Computed values

Formula	System	Theory	min. Co–O bond length (ligand carboxyl O) [angstrom]	Length of the longest cobalt–carboxyl oxygen bond [angstrom]	Bond length from Co to the ligand's alcohol OH [Å]	Shortest Co–O(aqua) bond length [angstrom]	Length of the longest cobalt–water bond [angstrom]
neutral complex [Co(C₄H₄O₅)(H₂O)₃] in water	octahedral, quartet, ligand bound by 1 alcohol OH and 2 carboxyl O, protonated at coordinated alcohol O; ligand, in any protonation state: L-malate	B3LYP-D4/C-PCM with no outer waters	2.047	2.063	2.172	2.112	2.179